Computed values

Formula & Space group & Functional & Result \\
\hline
Tl$_2$AmP$_4$O$_{12}$ & I-4 & r2SCAN & hole mass (along c) 50 m_e \\
AgScP$_2$O$_7$ & P2$_1$/c & r2SCAN & hole mass (at 14° from c) 19 m_e; hole mass (along b) 29 m_e; hole mass (at 14° from the normal to the bc plane) 49 m_e \\
Pd(AsF6)Br & P1 & r2SCAN+rVV10 & hole mass (along a) 0.97 m_e; hole mass (at 3° from c) 43 m_e \\
ZnSb$_4$(NH$_3$)$_6$S$_7$ & P-1 & r2SCAN+rVV10 & hole mass (at 13° from a) 4.2 m_e; hole mass (at 16° from the normal to the ac plane) 5.0 m_e; hole mass (at 10° from c) 16 m_e \\
C16H18O4 & P21/c & r2SCAN+rVV10 & hole mass (along a) 1.6 m_e; hole mass (along b) 3.8 m_e \\
Sr$_2$Co$_2$O$_5$ & P1 & r2SCAN+U & hole mass (at 5° from [110]) 4.0 m_e; hole mass (at 10° from [1−10]) 5.3 m_e; hole mass (at 9° from the normal to the ab plane) 11 m_e \\
C4H6CdClN2O4P & P-1 & r2SCAN+rVV10 & hole mass (at 9° from [1−10]) 1.8 m_e; hole mass (at 20° from a) 5.1 m_e; hole mass (normal to the ab plane) 12 m_e \\
Ba3Mo2O8 & C2 & r2SCAN+U & hole mass (at 10° from the normal to the bc plane) 14 m_e; hole mass (along b) 22 m_e \\
β-Si3N4 & P63/m & r2SCAN & hole mass (in the ab plane) 0.91 m_e; hole mass (along c) 1.9 m_e \\
Cs3NaAg2F9 & P-3m1 & r2SCAN & hole mass (in the ab plane) 4.1 m_e; hole mass (along c) 32 m_e \\
LiCaCoF6 & C2/c & r2SCAN+U & hole mass (along b) 8.6 m_e; hole mass (at 5° from a) 8.7 m_e \\
Hg$_3$TaSe$_2$F$_6$ & C2/m & r2SCAN+rVV10 & hole mass (along b) 1.2 m_e; hole mass (at 3° from the normal to the bc plane) 1.8 m_e; hole mass (at 3° from c) 4.3 m_e \\
PdBr$_2$ & C2/c & r2SCAN+rVV10 & hole mass (along b) 1.1 m_e; hole mass (at 2° from the normal to the bc plane) 2.2 m_e; hole mass (at 2° from c) 2.6 m_e \\
Rb$_2$YGaSi$_4$O$_{12}$ & C2/c & r2SCAN & hole mass (along b) 6.2 m_e; hole mass (along c) 37 m_e \\
Ca3GaP3 & Cmce & r2SCAN & hole mass (along c) 0.48 m_e; hole mass (along b) 1.1 m_e; hole mass (along a) 1.2 m_e \\
Ba$_3$ThSe$_7$ & Imm2 & r2SCAN+rVV10 & hole mass (along b) 0.86 m_e; hole mass (along a) 1.5 m_e; hole mass (along c) 12 m_e \\
layered Li$_2$Ti$_3$O$_7$ & - & r2SCAN & hole mass (along b) 5.1 m_e; hole mass (at 4° from the normal to the bc plane) 8.3 m_e; hole mass (at 4° from c) 11 m_e \\
C7H18Br2N4OPdS & P-1 & r2SCAN+rVV10 & hole mass (at 6° from b) 11 m_e; hole mass (at 3° from the normal to the bc plane) 20 m_e \\
Rb$_2$PaU$_2$S$_6$ & C2/m & r2SCAN+rVV10 & hole mass (along a) 8.4 m_e; hole mass (along b) 9.1 m_e \\
Cs$_2$KFeOF$_5$ & I4mm & r2SCAN+U & hole mass (in the ab plane) 33 m_e \\
NaAc$_5$S$_8$ & I-4 & r2SCAN+rVV10 & hole mass (in the ab plane) 1.3 m_e; hole mass (along c) 2.2 m_e \\
Li$_5$Ni$_4$FeO$_{10}$ & C2/m & r2SCAN+U & hole mass (along a) 0.63 m_e; hole mass (along b) 2.7 m_e \\
Sr$_6$CaSn(BO$_3$)$_6$ & R-3 & r2SCAN & hole mass (in the ab plane) 16 m_e; hole mass (along c) 35 m_e \\
Co2Cr3O12 & Pbcn & r2SCAN+U & hole mass (along b) 9.8 m_e; hole mass (along c) 12 m_e; hole mass (along a) 22 m_e \\